First-principles data

gaseous IrI2 by r2SCAN-D4//PBE0-D3(BJ) (remark: spin-orbit coupling is treated only roughly) -> E(BS doublet) − E(quartet) 41.7 kJ/mol
gaseous Co(nacnac)2, nacnac: N,N'-dimethyl-2,4-pentanediiminato by r2SCAN-D4//PBE0-D3(BJ) -> E(BS doublet) − E(quartet) 33.1 kJ/mol
gaseous TaH2 by ωB97M-V//PBE0-D3(BJ) -> E(BS doublet) − E(quartet) 15.0 kJ/mol
gaseous CoCl2(NHMe2) by ωB97M(2)//PBE0-D3(BJ) -> E(BS doublet) − E(quartet) 50.4 kJ/mol
gaseous NbCl2 by ωB97M(2)//PBE0-D3(BJ) -> E(BS doublet) − E(quartet) 59.5 kJ/mol
gaseous TaI2 by PBE0-D3(BJ) (remark: a ground state's spin is unsure) -> E(BS doublet) − E(quartet) 29.6 kJ/mol
gaseous Co(mmp)2, mmp: 1-methoxy-2-methyl-2-propoxo by r2SCAN-D4//PBE0-D3(BJ) (remark: a ground state's spin is unsure) -> E(BS doublet) − E(quartet) -3.3 kJ/mol
gaseous IrF4 by ωB97M(2)//PBE0-D3(BJ) -> E(BS doublet) − E(quartet) 58.2 kJ/mol